DFT results

(100) GaCo$_2$Fe$_8$ surface (C2/m, #12)
functional: r2SCAN
WF: 4.40 eV

(210) AlGa$_5$Ti$_4$ surface (P4/m, #83)
functional: r2SCAN
WF: 4.35 eV

CaGdHg2 (Fm-3m), (211) surface
functional: r2SCAN
WF: 3.17 eV

(061) Bi$_2$Au$_2$Ca$_3$ surface (Cmmm, #65)
functional: r2SCAN
WF: 3.54 eV

Ho2Re2C3 (C2/m), (20-1) surface
functional: r2SCAN
WF: 2.73 eV

VCr8 (I4/mmm), (110) surface
functional: r2SCAN
WF: 4.60 eV

Rh6TmSi4 (11-22) (P-6m2)
functional: r2SCAN
WF: 4.34 eV

BaPdGa6 (P4/mmm), (101) surface
functional: r2SCAN
WF: 3.05 eV

Hg4In5Te (C2/m), (10-2) surface
functional: r2SCAN+rVV10
WF: 4.06 eV

(101) PtPdSi$_2$ surface (P2$_1$/m, #11)
functional: r2SCAN
WF: 4.82 eV

(001) ZnSrBa surface (P4/nmm, #129)
functional: r2SCAN+rVV10
WF: 2.65 eV

(2-1-16) TiY$_8$N$_6$ surface (R-3, #148)
functional: r2SCAN
WF: 2.59 eV

(010) GaHf$_3$O surface (Cmcm, #63)
functional: r2SCAN
WF: 3.64 eV

AgBi3 (R-3m), (10-11) surface
functional: r2SCAN+rVV10
WF: 4.13 eV

(10-14) MoV$_3$O$_6$ surface (R32, #155)
functional: r2SCAN
WF: 3.86 eV

MoNi8 (I4/mmm), (100) surface, no spin
functional: PBEsol
WF: 4.92 eV